crystal, functional, length of the breaking C-H bond in the transition state [Å], "H–O distance in the transition state, forming bond [Å]", "absolute value of the transition-state imaginary frequency, frozen slab [cm^-1]", net atomic Bader charges summed over the adsorbate in the transition state [e], ΔZPE‡ (forward) [eV]
reaction CH2C(O)CHCC(C)CC* + O* → CHC(O)CHCC(C)CC* + OH* on the Ru(10-11) surface, rev-vdW-DF2, 1.40, 1.30, 1622, -2.75, -0.14